Computed values

We ran PBEsol on rescaled r²SCAN geometries on the interstitial-substitutional B-S pair (S on the Cu site) in Cu [Fm-3m] (periodic simulation cell of 108 sites) (remark: not checked against measurements; the lone B has another site of nearly the same energy; only an order of magnitude, with no vibrational entropy) and found that its log10 of the equilibrium pairing constant (the pairs' concentration over the product of the lone atoms', all per host atom, in dilute solution at 100 °C) is 7.8 and its log10 of the equilibrium pairing constant (the pairs' concentration over the product of the lone atoms', all per host atom, in dilute solution at 400 °C) is 4.7.
We ran RPBE on rescaled r²SCAN geometries on interstitial O paired with Mo substituting for Al in Al [Fm-3m] (periodic simulation cell of 108 sites) (remark: not checked against measurements; takes r2SCAN's k-mesh correction, which is too large for this functional; may not be converged with the k-mesh; only an order of magnitude, with no vibrational entropy) and found that its log10 of the equilibrium pairing constant (the pairs' concentration over the product of the lone atoms', all per host atom, in dilute solution at 100 °C) is 2.3 and its log10 of the equilibrium pairing constant (the pairs' concentration over the product of the lone atoms', all per host atom, in dilute solution at 400 °C) is 1.9.